Calculated properties

solid Ga2(C3H7S)6 (C3H7S has SMILES CC(C)[S-]), molecular crystal, space group P-1, 1 formula unit per primitive cell, hypothetical packing copied from the Al analogue, an ordered model of a disordered crystal by rev-vdW-DF2 -> Ga-S bond length (avg.) 2.312 Å, closest intermolecular H···H contact 2.12 Å, nearest S–H distance between neighboring molecules 2.81 Å, nearest C–H distance between neighboring molecules 2.91 Å